H$_2$O adsorbed on Ru(10-15) precovered with 0.6 cymene per nm², 1.69 nm² cell, cymene: p-cymene by RPBE//rev-vdW-DF2 (remark: the same calculation in rev-vdW-DF2 missed its lab check on clean surfaces; the search may have missed a lower arrangement of the layer; the clean surface's cell may differ in width) => ΔE$_{ads}$ relative to the clean surface (positive = weaker adsorption) 0.00 eV